Calculated properties

Ta2Si (space group I4/mcm), (321) surface
functional: DFT-r2SCAN
γ_surf: 2.91 J/m²

Cr3Si-type SnMo3, (211) face
functional: DFT-r2SCAN
γ_surf: 2.32 J/m²

tetragonal MnCu2GeTe4 (space group I-42m, No. 121), (001) face
functional: DFT-r2SCAN
γ_surf: 0.36 J/m²

tetragonal Sn2HgMgP4 (space group I-4, No. 82), (114) face
functional: DFT-r2SCAN
γ_surf: 0.76 J/m²

CdSbAs (space group C2), (111) surface
functional: r2SCAN+rVV10
γ_surf: 0.56 J/m²

zinc-blende InSb (space group F-43m), (100) surface
functional: DFT-r2SCAN
γ_surf: 0.57 J/m²

orthorhombic Ga3Fe5Ge2 (space group Cmcm, No. 63), (021) face
functional: DFT-r2SCAN
γ_surf: 1.42 J/m²

LaV3O9 (space group C2221), (110) surface
functional: DFT-r2SCAN
γ_surf: 0.44 J/m²

trigonal AlThSi2 (space group P-3m1, No. 164), (10-13) face
functional: DFT-r2SCAN
γ_surf: 0.95 J/m²

orthorhombic RhCo2S4 (space group Imma, No. 74), (001) face
functional: DFT-r2SCAN
remark: may be polar
γ_surf: 0.95 J/m²

monoclinic Mg3Se2S (space group Cc, No. 9), (33-1) face
functional: DFT-r2SCAN
γ_surf: 0.58 J/m²

L10 GaMn (space group P4/mmm, No. 123), (201) face
functional: DFT-r2SCAN
γ_surf: 1.39 J/m²

monoclinic Fe7Mn6 (space group C2/m, No. 12), (001) face
functional: DFT-r2SCAN
γ_surf: 2.09 J/m²

triclinic Bi4Hg3Sb2 (space group P-1, No. 2), (010) face
functional: r2SCAN+rVV10
remark: perhaps lowered by a distortion
γ_surf: 0.40 J/m²

monoclinic Mn2CuBa2F14 (space group C2/c, No. 15), (11-1) face
functional: r2SCAN+U
γ_surf: 0.29 J/m²

tetragonal Cu3Ta (space group P4/mmm, No. 123), (001) face
functional: DFT-r2SCAN
γ_surf: 1.80 J/m²